First-principles data

At the mBJ level, Hf₂PbSrO₆ (space group P4₂/mcm) shows a mean electron mass of 0.72 electron masses. In experiments on Tl3AsSe3 (R3m) at ambient pressure, the band gap is 1.3 eV. At the DFT-PBE level, Tl₃AsSe₃ (space group R3m) (pressurized to 1 GPa) shows a theoretical band gap of 0.60 eV. At the rev-vdW-DF2 level, a sheet of GeSb2Se2Te2 (+2.4% biaxial strain in its plane) (remark: doubtful: the gap is so narrow that the bands may be inverted) shows a mean electron mass of 0.10 electron masses. At the PET-MAD-S 1.6 (machine-learned potential) level, ZrSnSi₂O₈ (space group Amm2) (pressurized to 1.5 GPa) shows a volume of 10.8 Å³ per atom. At the PET-MAD-S 1.6 (machine-learned potential) level, trigonal Ti₂C (space group R3̄m) shows an energy of formation of -0.79 eV per atom. According to GW (G0W0 from PBE), cubic Li₂S has a theoretical band gap of 5.10 eV. According to r²SCAN+D4, CaCsBr₂I (space group Pmma) has a theoretical band gap of 4.47 eV. At the PBE+D3(BJ) level, MoTaS₄ (space group P6̄m2) (pressurized to 1.5 GPa) shows a lattice constant a of 3.212 Å, a lattice constant c of 11.80 Å, a density of 6.383 g/cm³, a mean distance to the nearest neighbour of 2.427 Å, a shortest distance from Mo to its first shell of neighbours of 2.409 Å and a longest distance from Mo to its first shell of neighbours of 2.409 Å.